At the r2SCAN+SOC level, Y2FeAlC [P4/mmm] shows a MAE per unit volume of 0.22 MJ/m³ and an E_MAE of 0.13 meV per magnetic atom.
According to r²SCAN, Ta₂Fe₃Ir intermetallic [P6₃/mmc] has a zz component of the Ir electric-field-gradient tensor in its principal axis system of 2.64 ×10²¹ V/m², a η of the EFG at Ir of 0.00, an abs(CQ) for Ir of 52.1 MHz and a highest Ir NQR frequency of 26.1 MHz.
At the r²SCAN level, the scandium iron phosphide Sc₃Fe₄P₄ [Immm] shows a universal elastic anisotropy (AU) of 1.7.
According to r2SCAN+U, the copper zinc iridium oxide Cu₂ZnIrO₆ [P1] has an abs(CQ) for Ir of 131 MHz and a highest Ir NQR frequency of 68.2 MHz.
According to HSE06+SOC, n-type conduction in thallium vanadium selenide Tl₃VSe₄ [I4̄3m] has a thermoelectric power at 900 K and a carrier density of 1e+18 cm⁻³ of -828 uV/K, a thermoelectric power at 900 K and a carrier density of 1e+19 cm⁻³ of -629 uV/K, a thermoelectric power at 900 K and a carrier density of 1e+20 cm⁻³ of -431 uV/K and a thermoelectric power at 900 K and a carrier density of 1e+21 cm⁻³ of -233 uV/K.
At the r2SCAN+SOC level, the magnesium manganese iron carbide MgMnFe₂C [P4/mmm] shows an orbital moment of Mn with magnetisation in the [0.92 −0.92 1] direction of 0.013 μB, an orbital moment of Fe with magnetisation in the [0.92 −0.92 1] direction of 0.056 μB, an orbital moment of C with magnetisation in the [0.92 −0.92 1] direction of -0.003 μB, a m_orb(Mn) for M ∥ [110] of 0.018 μB, a m_orb(Fe) for M ∥ [110] of 0.053 μB and a m_orb(C) for M ∥ [110] of -0.003 μB.
According to r²SCAN, Al₅As₂PSe₃ [Pmm2] has a √⟨u_a²⟩ of Al at 298 K of 0.095 Å, an rms displacement of Al along the b axis at 298 K of 0.093 Å, an rms displacement of Al along c at 298 K of 0.097 Å, a √⟨u_a²⟩ of As at 298 K of 0.087 Å, an rms displacement of As along the b axis at 298 K of 0.087 Å and an rms displacement of As along c at 298 K of 0.089 Å.
According to r2SCAN+SOC, Pd₁₂Pt₃In intermetallic [P4/mmm] has a MAE per unit volume of -1.02 MJ/m³ and an E_MAE of -0.15 meV per magnetic atom.
According to r²SCAN, Y2IrSn2 [C2/m] has a zz component of the Ir electric-field-gradient tensor in its principal axis system of 13.7 ×10²¹ V/m², a η of the EFG at Ir of 0.70, an abs(CQ) for Ir of 270 MHz and a highest Ir NQR frequency of 146 MHz.
At the r²SCAN level, a neutral Ga vacancy in Cu3Ga2(SeO3)6 [P21/c] (Ga-rich) shows an unrelaxed formation energy E_f of 10.66 eV.
At the r²SCAN level, the ytterbium osmium boride YbOsB₂ [Pnma] shows an abs(CQ) for B of 0.424 MHz.
According to r²SCAN, the osmium aluminum silicide Os₃AlSi₂ [P4/mmm] has a zz component of the Si electric-field-gradient tensor in its principal axis system of -0.20 ×10²¹ V/m².
At the r²SCAN level, ZrIrAl intermetallic [Pnma] shows an abs(CQ) for Ir of 550 MHz and a highest Ir NQR frequency of 302 MHz.
At the r2SCAN+rVV10 level, a film of Pmmn Cu₃Sn(001) on I4₁md NbAs(001) (remark: the work of separation and contact potential missed their lab checks) shows an ideal work of separation (W_sep) of 1.32 J m⁻² and a contact potential difference (CPD) of 0.10 eV.
According to r²SCAN, the hafnium cobalt silicide Hf₂Co₂Si [Cmmm] has a mean atomic spin moment of cobalt including its induced spin density of 0.50 μB.
At the r²SCAN level, the lanthanum rhodium gold silicide La₂Rh₂AuSi₃ [Amm2] shows a zz component of the Au electric-field-gradient tensor in its principal axis system of 48.5 ×10²¹ V/m², a η of the EFG at Au of 0.11, an abs(CQ) for Au of 642 MHz and a highest Au NQR frequency of 321 MHz.